{"compound": "Ca1 Ge2 Ni1 Rh1", "space_group": "I4̄m2", "method": "SevenNet-l3i5 (machine-learned potential)", "lowest optical phonon frequency at Γ (imaginary shown as negative) [cm^-1]": 98.39}